Calculated properties

crystal, symmetry, case, method, remark, result
Ru2SnPbO6, "R3, no. 146", "neutral Ru-site vacancy (V_Ru) (site 2 of 2), cell size N_atoms = 30", r2SCAN, -, mean radial displacement of the defect's first coordination shell (positive outward) 0.174 angstrom
Ni2SrSi, "Pmmn, no. 59", "neutral antisite Si on the Ni sublattice (Si_Ni), cell size N_atoms = 32", r2SCAN, -, mean radial displacement of the defect's first coordination shell (positive outward) -0.004 angstrom; maximum host-atom displacement Δr_max 0.173 angstrom
SnGa2Co2, "P-3m1, no. 164", "neutral antisite Ga on the Co sublattice (Ga_Co), cell size N_atoms = 30", PBEsol, -, mean radial displacement of the defect's first coordination shell (positive outward) 0.064 angstrom; maximum host-atom displacement Δr_max 0.226 angstrom
Hf3TaS2Se6, P2/m, "neutral Hf vacancy (next to 4 S and 2 Se), 36-atom cell", r2SCAN+D3(BJ), -, mean radial displacement of the defect's first coordination shell (positive outward) 0.095 angstrom; maximum host-atom displacement Δr_max 0.207 angstrom
La2Cl5At, "Pm, no. 6", "neutral Cl-site vacancy (V_Cl) (site 1 of 5), cell size N_atoms = 32", r2SCAN, -, mean radial displacement of the defect's first coordination shell (positive outward) -0.038 angstrom; maximum host-atom displacement Δr_max 0.212 angstrom
Zn2Rh2Ba, "I4/mmm, no. 139", "neutral Rh-site vacancy (V_Rh), cell size N_atoms = 25", PBEsol, -, mean radial displacement of the defect's first coordination shell (positive outward) -0.169 angstrom; maximum host-atom displacement Δr_max 0.205 angstrom
WTa2Si2, "P4/mbm, no. 127", "neutral antisite Ta on the W sublattice (Ta_W), cell size N_atoms = 30", r2SCAN, -, mean radial displacement of the defect's first coordination shell (positive outward) 0.030 angstrom; maximum host-atom displacement Δr_max 0.030 angstrom
Co3Ti7, "P63mc, no. 186", "neutral Ti-site vacancy (V_Ti) (site 2 of 3), cell size N_atoms = 40", r2SCAN, -, mean radial displacement of the defect's first coordination shell (positive outward) -0.987 angstrom; maximum host-atom displacement Δr_max 1.226 angstrom
Sc2SeS, "P63/mmc, no. 194", "neutral Se-site vacancy (V_Se), cell size N_atoms = 32", r2SCAN, -, mean radial displacement of the defect's first coordination shell (positive outward) 0.018 angstrom; maximum host-atom displacement Δr_max 0.034 angstrom
InAl3P4, P-4m2, "neutral In-on-Al antisite (site 2 of 4), 32-atom cell", HSE06, -, mean radial displacement of the defect's first coordination shell (positive outward) 0.139 angstrom; maximum host-atom displacement Δr_max 0.142 angstrom
Al8Ni4Ca, "C2/m, no. 12", "neutral Al-site vacancy (V_Al) (10-fold site), cell size N_atoms = 26", r2SCAN, -, mean radial displacement of the defect's first coordination shell (positive outward) -0.042 angstrom; maximum host-atom displacement Δr_max 0.143 angstrom
FrBrCl3, "P1, no. 1", "neutral antisite Br on the Cl sublattice (Br_Cl) (site 4 of 6), cell size N_atoms = 30", r2SCAN, -, mean radial displacement of the defect's first coordination shell (positive outward) 0.003 angstrom; maximum host-atom displacement Δr_max 0.159 angstrom
AlMo14W, "P4/mmm, no. 123", "neutral Mo-site vacancy (V_Mo) (site 2 of 5), cell size N_atoms = 32", r2SCAN, -, mean radial displacement of the defect's first coordination shell (positive outward) -0.023 angstrom; maximum host-atom displacement Δr_max 0.031 angstrom
LuSi2TaO8, "I-4m2, no. 119", "neutral Si-site vacancy (V_Si) (site 2 of 2), cell size N_atoms = 36", HSE06, -, mean radial displacement of the defect's first coordination shell (positive outward) -0.253 angstrom; maximum host-atom displacement Δr_max 0.547 angstrom
Pd2YSb, "P63/mmc, no. 194", "neutral Sb-site vacancy (V_Sb), cell size N_atoms = 32", r2SCAN, -, mean radial displacement of the defect's first coordination shell (positive outward) -0.046 angstrom; maximum host-atom displacement Δr_max 0.093 angstrom
GaNiRu2Sc4, "R-3m, no. 166", "neutral antisite Sc on the Ni sublattice (Sc_Ni), cell size N_atoms = 32", r2SCAN, -, mean radial displacement of the defect's first coordination shell (positive outward) 0.124 angstrom; maximum host-atom displacement Δr_max 0.140 angstrom
BiMnS2Br, "C2/m, no. 12", "neutral S-site vacancy (V_S) (4-fold site), cell size N_atoms = 30", r2SCAN, not the ground state, mean radial displacement of the defect's first coordination shell (positive outward) -0.050 angstrom; maximum host-atom displacement Δr_max 0.311 angstrom
NiPt3, "P-6m2, no. 187", "neutral antisite Ni on the Pt sublattice (Ni_Pt) (next to 12 Pt), cell size N_atoms = 36", r2SCAN, -, mean radial displacement of the defect's first coordination shell (positive outward) -0.033 angstrom; maximum host-atom displacement Δr_max 0.040 angstrom
Nb2VPd9, P4/mmm, "neutral Nb vacancy, 24-atom cell", r2SCAN, -, mean radial displacement of the defect's first coordination shell (positive outward) 0.007 angstrom; maximum host-atom displacement Δr_max 0.234 angstrom
TiZrAl4O10, "Amm2, no. 38", "neutral O-site vacancy (V_O) (next to 2 Al and 2 Zr), cell size N_atoms = 48", HSE06, -, mean radial displacement of the defect's first coordination shell (positive outward) -0.014 angstrom; maximum host-atom displacement Δr_max 0.080 angstrom
Sr2Zn3SnGe4, P-4m2, "neutral Sr-on-Zn antisite (4-fold site), 30-atom cell", r2SCAN, -, mean radial displacement of the defect's first coordination shell (positive outward) 0.239 angstrom; maximum host-atom displacement Δr_max 0.251 angstrom
Pd6S, P-31c, "neutral Pd-on-S antisite, 42-atom cell", r2SCAN, -, mean radial displacement of the defect's first coordination shell (positive outward) 0.218 angstrom; maximum host-atom displacement Δr_max 0.230 angstrom
AlIn3P3Sb, "Pm, no. 6", "neutral antisite Al on the In sublattice (Al_In) (next to 4 P), cell size N_atoms = 32", r2SCAN, -, mean radial displacement of the defect's first coordination shell (positive outward) -0.141 angstrom; maximum host-atom displacement Δr_max 0.147 angstrom
La5Ga2Sn, I4/mcm, "neutral Ga-on-La antisite (6-fold site), 32-atom cell", r2SCAN, -, mean radial displacement of the defect's first coordination shell (positive outward) 0.035 angstrom; maximum host-atom displacement Δr_max 0.779 angstrom